Calculations on Bi3 Cl12 Y1 (space group Im3̄m, #229) with DFT-PBE (remark: doubtful: it includes the strain energy of another functional's geometry) yield an energy of mixing from BiCl3 and YCl3 in the Pm-3m structure of 9.563 meV/atom.